Simulation summary

When GaP(100) covered by PtGe is calculated with r²SCAN, the interface energy is 0.867 J m⁻².
When I-42d CuGaS2(110) covered by Cc Ga2Se3(010) is calculated with r²SCAN+rVV10 with HSE06 band edges, the valence-band edge of Ga2Se3 above that of CuGaS2 is -0.374 eV and the conduction-band edge of Ga2Se3 above that of CuGaS2 is -0.502 eV.
When a Fm-3m Li2Se(110)/F-43m InP(110) stack is calculated with r²SCAN+rVV10, the work of separation is 1.15 J m⁻², the shortest interfacial contact distance is 2.50 Å and the interface dipole is -0.866 eV.
When Ni3Nb on amorphous SiO2 is calculated with r²SCAN (remark: a learned potential made the glass), the EWF is 4.21 eV, the Φm of the separated electrode is 4.42 eV and the unrelaxed work of separation is 0.763 J m⁻².
When amorphous La0.9Si0.1O1.55 on GaN is calculated with r²SCAN (remark: a learned potential made the glass), the mass density of the insulator is 5.86 g/cm3 and the ε_inf (insulator) is 4.00.
We ran r²SCAN+rVV10 on a P-3m1 Pr2O3(0001)/Fm-3m AgBr(100) stack, lattice match 3 and found that its work of separation is 0.632 J m⁻², its shortest interfacial contact distance is 2.32 Å and its interface dipole is -0.715 eV.
We ran a dielectric-dependent hybrid with spin–orbit coupling on the SrGe0.75Zr0.25O3/SrTiO3 heterojunction grown on Sr0.5Pb0.5TiO3(001) (remark: this method failed a lab check: barrier for electrons) and found that its conduction-band edge of SrTiO3 above that of SrGe0.75Zr0.25O3 is -0.947 eV.
When Fm-3m Al(100) on C2/c MgGeO3(110) is calculated with r²SCAN+rVV10, the shortest interfacial contact distance is 1.87 Å and the interface dipole is 0.696 eV.
We ran r²SCAN+rVV10 on a Pnma TiB(001)/Pm-3m MgPd(110) stack and found that its work of separation is 2.77 J m⁻², its shortest interfacial contact distance is 2.17 Å and its V_CPD is -0.393 eV.
When Pm-3m ErMg(100) on I4/mmm Sr2TiO4(001) is calculated with r²SCAN+rVV10 (remark: this method failed a lab check: work of separation), the work of separation is 2.40 J m⁻².
When I-42d CuGaSe2(110) covered by I4/mmm Na2HgO2(110) is calculated with r²SCAN+rVV10 with HSE06 band edges, the valence-band edge of Na2HgO2 above that of CuGaSe2 is -2.22 eV and the conduction-band edge of Na2HgO2 above that of CuGaSe2 is -0.794 eV.
When F-43m CdSe(100) covered by P4/nmm LaCuOS(001) is calculated with r²SCAN+rVV10 with HSE06 band edges, the valence-band edge of LaCuOS above that of CdSe is 0.764 eV and the conduction-band edge of LaCuOS above that of CdSe is 2.23 eV.
We ran r²SCAN+rVV10 on a film of NiAl(110) on Ti2N(111) and found that its work of separation is 2.72 J m⁻², its adhesion energy Wad (capped at twice the metal's surface energy) is 2.72 J m⁻², its equilibrium wetting angle θeq is 68.7 ° and its interfacial spacing d is 2.11 Å.
When a Fm-3m Ca(100)/P6_3/mmc WS2(0001) stack is calculated with r²SCAN+rVV10 (remark: this method failed a lab check: work of separation), the work of separation is 0.996 J m⁻².
We ran r²SCAN+rVV10 on 1L-Ca(OH)2/1L-GaS and found that its interlayer binding energy is 11.6 meV Å⁻², its vdW gap width is 2.41 Å and its interface dipole is -0.0977 eV.
We ran r²SCAN on Mg2Sn2Sb3N (C2) and found that its shear modulus is 22 GPa and its Young's modulus E is 57 GPa.